{"formula": "Sr3Hf3Sb2P4", "sg": "P-1, No. 2", "xc": "HSE06", "elastic Debye temperature θ_D [K]": 300.7}
{"formula": "Hf2Ti2CN3", "sg": "Pmm2", "xc": "PBEsol", "elastic Debye temperature θ_D [K]": 647.0}